| Crystal | Space group | System | Method | Remark | Result |
|---|---|---|---|---|---|
| cubic Cu | No. 225 | (111) cleavage through a layer of interstitial H, H coverage 9.04 atoms nm⁻² or 1 per 2 primitive 1×1 cells, no net cell charge, cleavage through a 2.06 Å interlayer gap | RPBE on rescaled r2SCAN geometries | not checked against measurements | change in the work of rigid separation from the pure host value, per hydrogen atom -0.47 eV; σ_max of the rigid traction–separation curve (estimated at the r²SCAN peak position) 14.2 GPa; relative change in cohesive strength vs. the pure crystal (estimated at the r2SCAN peak-stress separation) -17.9 % |
| MeNH2 adsorbed on bare NiAl(110) | - | coverage 1.08 per nm², intact | rev-vdW-DF2 | - | shortest N_ads–Al_surf bond distance 2.09 Å |
| surface reaction Ti(NH)F_ads → TiF_ads + NH_ads at the N/Ti-terminated (100) surface of TiN | - | - | r2SCAN+rVV10//rev-vdW-DF2 | this method puts whole depositions too far uphill | ΔE_r (each adsorbed species calculated separately) 2.54 eV |
| zinc blende AlP | - | Co at an interstitial site | r2SCAN | a lower state may be missing | unpaired electron count at charge +2 3; unpaired electron count at charge +1 2; unpaired electron count at charge 0 1; unpaired electron count at charge -1 0.0; on-site magnetic moment of Co in the +2 charge state, integrated over the PAW sphere 2.10 Bohr magnetons; on-site magnetic moment of Co in the +1 charge state, integrated over the PAW sphere 1.77 Bohr magnetons |
| H atom transfer from adsorbed CH3CCH to the Si-terminated TaSi2(10-12) surface, leaving CH3CC* | - | - | r2SCAN+rVV10//rev-vdW-DF2 | not checked against measurements | ΔE_r (each adsorbed species calculated separately) -0.12 eV |
| amorphous Si3N4 with 4.3×10¹⁴ cm⁻² NH2 and 4.3×10¹⁴ cm⁻² NH | - | HfCl4 adsorbed on a full inhibitor layer of benzoic acid (bound by PhCOOH + NH2* → C7H5O2* + NH3; 4.3 per nm²), less one molecule per cell,, simulation cell cross-section 1.16 nm² | transition-state theory on ωB97M-V//r2SCAN+rVV10 | not checked against measurements; one patch of a glass that a learned potential made; the slab has a lower form; with estimated vibrations | k_B T² d ln k_des/dT for molecular desorption at 250 °C 0.62 eV; common logarithm of k_des in s⁻¹ for the molecularly adsorbed species leaving intact at 150 °C 9.1; common logarithm of k_des in s⁻¹ for the molecularly adsorbed species leaving intact at 250 °C 10.6; common logarithm of k_des in s⁻¹ for the molecularly adsorbed species leaving intact at 350 °C 11.5 |
| gas-phase dissociative electron attachment e⁻ + 2-C5F8 → CF3CFCCCF3⁻ + F | - | parent molecule: octafluoro-2-pentyne | ωB97M-V//ωB97X-D3(BJ) | not checked against measurements | 0 K thermochemical threshold energy 1.57 eV |
| ZrSiO4 | I41/amd | Y on Zr's site | HSE06 | a lower state may be missing; the host's gap may be too narrow; not checked against measurements | trap level E_t − E_v (+/-) 0.40 eV; trap depth E_c − E_t (+/-) 6.05 eV |
| SiCl2I2 adsorbed on Si-terminated NiSi2(111) | - | - | rev-vdW-DF2 | this method missed its lab check on binding energies | Gibbs adsorption energy within the harmonic approximation at 200 °C and 10 Pa 0.75 eV; Gibbs adsorption energy within the harmonic approximation at 300 °C and 10 Pa 1.01 eV; Gibbs adsorption energy within the harmonic approximation at 400 °C and 10 Pa 1.27 eV |
| bare Co(0001) | - | reaction MoCl5 → MoCl4* + Cl* at a full inhibitor layer of acetylacetone (enol) (bound by Hacac → C5H7O2* + ½ H2; 2.7 per nm²), 1.47 nm² cell | rev-vdW-DF2//r2SCAN+rVV10 | not checked against measurements; the top may be a constrained point on the way into the layer | apparent barrier (transition state vs. separated reactants) -0.68 eV |
| Ga2O3 with an amorphous structure | - | Ga atom (bonded to 4 O; 3.43 Å from the defect) at interstitial H (charge -1; as a hydroxyl; nearest metals Ga at 2.4 Å, Ga at 2.7 Å, Ga at 2.8 Å, Ga at 2.9 Å and Ga at 3.1 Å) | r2SCAN | such values missed their lab check; a learned potential made the glass; metals trap two of the electrons, and in HSE06 such forms are almost never as stable as charge +1 | ⁷¹Ga quadrupolar coupling constant C_Q 22.8 MHz; η (EFG) 0.09 |
| Ni at the Mo/SiO2 coincidence phase boundary, (110) plane of Mo against the O-terminated (0001) plane of α-quartz SiO2 | - | one impurity atom per 1.19 nm², near-coincidence match of 17:6 surface cells, in-plane rotation 4.7°, misfit accommodated by straining SiO2 -0.9% and -4.3% | RPBE | the same calculation in r2SCAN missed its lab check; an idealized interface, with no sites tried inside the SiO2; the partner has distorted; the conductor would break within itself first; the fracture surfaces are metastable; the bare oxygen-rich face may have a lower form | Rice-Wang embrittlement energy per solute atom, signed negative for embrittlers and positive for cohesion enhancers, solute ending up on the Mo fracture surface -0.97 eV |
| tetragonal CuAl2 | No. 140 | Rh dissolved, Δμ_i ≤ 0 and vacancy E_f ≥ 0 as the only bounds on the rich limits, no limits from other compounds | optB86b-vdW on r2SCAN geometries | the same calculation in r2SCAN missed its lab check; this route is in doubt | Q (V_Al mechanism, equilibrium, Cu-rich, from the most stable site) 2.65 eV; Al-rich equilibrium activation enthalpy of diffusion via V_Al, with its most stable site as the zero of energy 3.61 eV |
| the gas-phase dissociative ionization e⁻ + InMe(OMe)2 → In(OMe)2 + CH3⁺ + 2 e⁻ | - | - | r2SCAN-D4//ωB97X-D3(BJ) | not checked against measurements | 0 K thermochemical threshold energy 12.40 eV |
| amorphous WO3 with 4.1 OH per nm² (a model of tungsten's native oxide) | - | reaction [C2H3O2]* + MoO2Cl2 → Cl* + [C2H3O2]MoO2Cl at a full inhibitor layer of acetic acid (bound by AcOH + OH* → C2H3O2* + H2O; 3.4 per nm²), less one molecule per cell,, 1.46 nm² cell, gas at 10 Pa | transition-state theory on rev-vdW-DF2//r2SCAN+rVV10 | not checked against measurements; from a constrained structure, not a true saddle; one patch of a glass that a learned potential made; with estimated vibrations | log10(net TOF / s⁻¹) at 250 °C, without competing reactions -14.3; log10(net TOF / s⁻¹) at 400 °C, without competing reactions -11.2; log10(net TOF / s⁻¹) at 550 °C, without competing reactions -9.2 |
| Si(110) with adsorbed H covering the rest of the surface | - | band of the antisymmetric Si-Cl stretch of Cl bonded to Si (one mode per cell) at the reacting site after the step SiHCl3(g) → SiHCl2* + Cl* (at two bonded surface atoms (bare Si and bare Si)), supercell cross-section 1.3 nm² | r2SCAN+rVV10 | the product may have lower forms | harmonic frequency 561 cm⁻¹; harmonic vibrational frequency upon H-to-D isotopic substitution 549 cm⁻¹ |
| free pair of neutral bromine and technetium atoms | - | state: lowest found, energy reference: free atoms | scalar-relativistic r2SCAN | not checked against measurements; r2SCAN's free Tc atom has a configuration that isn't the lowest in CCSD(T) | interatomic potential at 1 Å 180.7 eV; interatomic potential at 1.1 Å 115.2 eV; interatomic potential at 1.2 Å 73.26 eV; interatomic potential at 1.3 Å 46.50 eV; interatomic potential at 1.4 Å 29.45 eV; interatomic potential at 1.5 Å 18.08 eV |
| gas-phase dissociative attachment (e + AlCl2(PH3) → PH3 + AlCl2⁻) | - | - | B2GP-PLYP-D3(BJ)//ωB97X-D3(BJ) | not checked against measurements | 0 K thermochemical threshold energy -1.69 eV |
| amorphous Ta2O5 | - | reaction Ta-O + H2O → Ta-OH + H-O of one molecule with one Ta-O bond, mean over 3 typical bonds | r2SCAN on r2SCAN+rVV10 geometries | barely checked against measurements; a learned potential made the glass; probably about 0.2 eV too low, to judge by coupled cluster on molecules; the search is unsure in glasses with a metal; at some sites the attacked bond doesn't fully break; at some sites a higher saddle may lie on the way | reaction barrier measured from the free molecule and the empty glass 1.28 eV |
| wurtzite ZnO | - | Zr dopant on a Zn site, defect charge of +2 | r2SCAN | - | d(Zr–O) for the 3 closest O atoms 1.98 Å; Zr–O bond-stretching stiffness for each of the 3 O atoms closest to Zr 15.7 eV/Å²; interatomic distance r(Zr–O) to the 4th closest O atom 2.00 Å; Zr–O stretching force constant for the 4th nearest O atom 14.4 eV/Å² |
| gaseous VCl3(NHMe)⁺ | - | singlet, cation of: trichloro(methylamido)vanadium | ωB97X-D3(BJ) | the ion is at best metastable | shortest V–Cl bond length (central atom to ligand) 2.054 Å; max. central atom-ligand distance d(V-Cl) 2.078 Å; distance between the vanadium and nitrogen atoms 1.733 Å; narrowest Cl–V–Cl angle 109 °; largest angle subtended at V by two Cl atoms 113 °; narrowest Cl–V–N angle 107 ° |
| a-InGaZnO (In:Ga:Zn = 2:1:2) | - | Ga atom (bonded to 5 O; 3.69 Å from the defect) at interstitial H (charge -1; as H on metal; nearest metals Zn at 1.5 Å, Zn at 1.9 Å, Zn at 2.3 Å, In at 2.7 Å and Zn at 3.3 Å) | LAK on r2SCAN geometries | such values missed their lab check; a learned potential made the glass; usually not the lowest form at this charge; includes a lasting rearrangement of the glass | ⁷¹Ga quadrupolar coupling constant C_Q -11.7 MHz |
| a-InGaZnO (In:Ga:Zn = 3:1:1) | - | O atom (bonded to 2 In and 2 Zn at 2.08 to 2.13 Å), pristine structure from quench run 4 | r2SCAN with semicore states | such values missed their lab check; a learned potential made the glass | ¹⁷O quadrupole coupling constant (C_Q) 4.25 MHz |
| gas-phase reaction ReCl(CO)5 → Re(CO)5 + Cl | - | - | a collision-limit estimate on ωB97M(2)//PBE0-D3(BJ) | not checked against measurements | maximum possible log10 k∞ at 200 °C, k∞ in s⁻¹ -23.7; maximum possible log10 k∞ at 300 °C, k∞ in s⁻¹ -16.6; maximum possible log10 k∞ at 400 °C, k∞ in s⁻¹ -11.6 |
| SiH4* + Cl* → SiH3* + HCl* on δ-Ni2Si(100) (Ni termination, b < a < c) | - | - | r2SCAN+rVV10//rev-vdW-DF2 | the same calculation in rev-vdW-DF2 missed its lab check | energy barrier measured from the isolated adsorbed reactants 1.17 eV |
| bare Rh(111) | - | surface Rh atom (bonded to 9 Rh, and to S of the adsorbate; 0.1 Å above the adsorbate-free surface's top heavy atom; one of 2 alike) beside intact adsorbed SO2, coverage 1.01 per nm² | r2SCAN+rVV10 | - | shortest Rh–Rh bond 2.65 Å; Rh-Rh bond length (max) 2.75 Å; surface–adsorbate Rh–S bond length 2.22 Å |
| clean Ta(110) | - | ordered monolayer of the phosphonic acid C12H27O3P (R-PO(OH)2 → RPO3H* + ½ H2, R = dodecyl), molecular coverage 5.21 nm⁻², 2 per periodic cell | rev-vdW-DF2 | this kind of calculation missed its lab check; such tilts were far too large | average tail tilt angle from the surface normal 25 ° |
| chlorinated m-HfO2(-111) with 9.2 Cl/nm² | - | reaction Hf(Me2amd)3* + Cl* → Hf vacancy + HfCl(Me2amd)3(g) (Me2amd = N,N'-dimethylacetamidinate) at a top Hf atom (originally bonded to 4 O and 3 Cl), 1.31 nm^2 surface supercell | ωB97M-V//r2SCAN+rVV10 | not checked against measurements; includes the strain of a crowded layer; may include a rearrangement of the surface | energy required for desorption of the etch product 2.31 eV |
| (10-14) facet of CoCl2 | - | reaction Co* + 2 Cl* + 2 CH3OH(g) → Co vacancy + Co(OCH3)2(g) + 2 HCl(g) at a top Co atom (originally bonded to 5 Cl), 1.49 nm^2 surface supercell | r2SCAN+rVV10 | this method missed its lab check on which materials etch | overall reaction energy per removed atom 4.29 eV |
| amorphous In-Ga oxide (In:Ga = 3:1) | - | O atom (neighbours In at 2.06 Å (which has 4 O), In at 2.14 Å (5 O), In at 2.30 Å (6 O), In at 2.41 Å (6 O); 2.82 Å from the defect) at an O vacancy (charge +1; the missing O was bonded to 3 In; nearest metals In at 2.1 Å, In at 2.3 Å, In at 2.4 Å, In at 2.8 Å and Ga at 3.7 Å) | LAK on r2SCAN geometries | a learned potential made the glass; it may ionize in a larger cell; this form is never the stable one in HSE06 | s-like net spin within the atom's PAW radius 0.008 electrons; l = 1 projected spin population in the atom's PAW augmentation sphere 0.062 electrons |
| α-cristobalite SiO2 cut along the (101) plane and hydroxylated to 4.9 Q³ Si–OH groups per nm² | - | etch step (*O)3SiBr + H2O(g) → (*O)3Si(OH) + HBr(g) (H2O replacing Br), supercell cross-section 1.63 nm² | HSE06-D3(BJ)//r2SCAN+rVV10 | - | theoretical energy gap E_g of the thin slab with its surface states prior to the reaction 7.19 eV; vacuum-referenced highest occupied eigenvalue of the slab prior to the step -8.63 eV; E_LUMO (slab, before reaction, vs. vacuum) -1.44 eV; theoretical HOMO–LUMO gap of the thin slab at the transition state, including surface states 6.02 eV; theoretical electronic gap of the thin product slab (surface states included, no gas-phase products present) 7.76 eV; E_HOMO − E_vac of the slab (after the step, any gaseous product desorbed) -9.21 eV |
| gas-phase reaction AlHBr2 → AlHBr + Br | - | - | optB88-vdW//PBE0-D3(BJ) | not checked against measurements | heat of reaction, ΔH, at 298 K 400.0 kJ mol⁻¹ |